Simulation summary

indium gallium zinc oxide (InGaZnO4) [No. 160], Nb_Zn defect, 1 out of 4
functional: r2SCAN+rVV10
remark: doubtful: the moment doesn't fit the electron count, so bands are partly filled on this k-mesh
net μ_spin per cell: 1.974 μB
maximum site-projected spin moment: 1.064 μB

Mg2La [P63/mmc], Al substituting for Mg (site 1 of 2), 1 in 24
functional: r2SCAN+SOC
remark: doubtful: it includes the strain energy of another functional's geometry
energy of substitution: -0.4 eV

SrAg3Ga [I4mm], (100) surface, 7.0 Å film
functional: PBEsol
work function: 3.8 eV

magnesium cadmium zinc telluride MgCdZn2Te4 [No. 82]
functional: DD-RSH-CAM
calculated largest E_g near the Fermi energy: 2.595 eV
calculated energy gap between occupied and unoccupied states: 2.595 eV

Ga3AlAs3Sb [R3m]
functional: HSE06
calculated E_g: 0.8 eV

intermetallic SrMg2Ir2(100) surface [No. 139], film 13.1 angstroms in thickness
functional: N12
E_surf: 1.3 J m⁻²

niobium tungsten telluride NbWTe4 [No. 164]
functional: rev-vdW-DF2
remark: doubtful: a reported test of magnetic order or of stability may not show what is said of it
density of states within about 0.4 eV of the Fermi energy: 0.489 states/eV per atom

Heusler NbCo2Al, neutral Al_Nb defect, relative to the pure elements, supercell of 32 atoms
functional: PBEsol
defect formation enthalpy ΔH_f: -0.4 eV

cesium indium vanadium chloride CsInVCl6 [No. 149], (11-20)-oriented surface, film 13.0 angstroms in thickness
functional: LDA
remark: not the ground state
electron affinity χ: 4.2 eV

calcium manganese iodide Ca2MnI6 [No. 162], two-dimensional crystal, 2L
functional: SOGGA
magnetization M: 0.6 μB per atom

platinum nickel silicide Pt5Ni3Si8 [No. 6]
functional: r2SCAN
density of states within about 0.4 eV of the Fermi energy: 0.250 states/eV per atom

intermetallic Pd2Pb [No. 62]
functional: PBEsol
density of states within about 0.4 eV of the Fermi energy: 0.415 states/eV per atom

indium gallium phosphide InGaP2 [No. 166], (11-20)-oriented surface, film 4.0 angstroms in thickness
functional: HSE06
ionization potential (IP): 5.3 eV

Mo15Si2Sb10 [No. 8], middle dopant–dopant configuration
functional: r2SCAN+SOC
density of states within about 0.4 eV of the Fermi energy: 0.519 states/eV per atom

intermetallic RhNiAl2(110) surface [No. 225], film 8.3 angstroms in thickness
functional: r2SCAN
work function: 4.9 eV

indium aluminum sulfide InAlS2 [No. 5]
functional: r2SCAN
remark: doubtful
effective mass of electrons: 0.65 m_e

intermetallic LaPt3Al2 [No. 63]
functional: HISS
density of states within about 0.4 eV of the Fermi energy: 0.372 states/eV per atom

lanthanum oxide LaO2 [No. 2], Cl_O defect (site 3 of 3), 1 out of 18
functional: r2SCAN
a-axis lattice constant: 4.012 Å
cell parameter along the b axis: 6.082 Å
lattice constant c: 7.132 Å
mean distance between the dopant and its 4 nearest neighbours: 2.902 Å
atomic volume change ΔΩ/Ω_0: 3.254 %

A15 V3Ir [No. 223], Pt_Ir defect, 1 out of 8
functional: r2SCAN+SOC
density of states within about 0.4 eV of the Fermi energy: 0.766 states/eV per atom

RbTlIn2I3Cl [No. 6]
functional: mBEEF
remark: doubtful
orientationally averaged effective hole mass (harmonic average): 0.569 m_e

full-Heusler MnCo2Si, Ca_Co defect, 1 out of 16
functional: PBEsol+DMFT
max. long-lived d moment (PM state): 3.373 μB
maximum short-time (τ = 0) d-shell moment: 3.548 μB

potassium cadmium tin sulfide K2CdSnS4 [No. 121], (001)-oriented surface, film 6.7 angstroms in thickness
functional: HSE06
ionization potential (IP): 6.8 eV

V2AlC MAX phase [P63/mmc], Ti substituting for V, 1 in 16
functional: r2SCAN+SOC
density of states within about 0.4 eV of the Fermi energy: 0.513 states/eV per atom

LaYInGa [F-43m]
functional: r2SCAN+SOC
density of states within about 0.2 eV of the Fermi energy: 0.468 states/eV per atom
average Fermi velocity: 4.968 10⁵ m/s

intermetallic Ru2Rh3Pt4 [No. 12]
functional: r2SCAN
density of states within about 0.2 eV of the Fermi energy: 1.205 states/eV per atom

intermetallic Co3Cu [No. 123]
functional: HSE06
density of states within about 0.2 eV of the Fermi energy: 0.379 states/eV per atom
spin polarization near the Fermi level: -51.79 %
maximum site-projected spin moment: 1.985 μB

CuGe2As3(010) surface [No. 44], film 17.7 angstroms in thickness
functional: WC
density of states within about 0.2 eV of the Fermi energy: 0.188 states/eV per atom

palladium niobium sulfide PdNb2S6 [No. 12], Cl_S defect (site 1 of 3), 16.7% Cl substitution
functional: r2SCAN+D3(BJ)
density of states within about 0.4 eV of the Fermi energy: 0.324 states/eV per atom

C15 LaRh2 [Fd-3m], Pt substituting for Rh, 1 in 16
functional: r2SCAN
a-axis lattice constant: 7.661 Å
mean distance between the dopant and its 6 nearest neighbours: 2.717 Å
atomic volume change ΔΩ/Ω_0: 0.388 %

lanthanum zinc chromium oxide La2ZnCrO6 [No. 148], (11-20)-oriented surface, film 5.5 angstroms in thickness
functional: r2SCAN+rVV10
remark: doubtful: the result may have an error that comes from the set-up or the analysis
maximum site-projected spin moment: 1.634 μB

ScPbIO6(11-20) surface [No. 149], film 8.1 angstroms in thickness
functional: r2SCAN
calculated E_g: 2.4 eV

intermetallic Ti4Ru5Al [No. 123]
functional: r2SCAN+SOC
density of states within about 0.2 eV of the Fermi energy: 0.245 states/eV per atom